the lanthanum hafnium oxide La₂HfO₅ (Cmc2₁, no. 36) was studied in HSE06, where its calculated band gap equals 4.89 eV.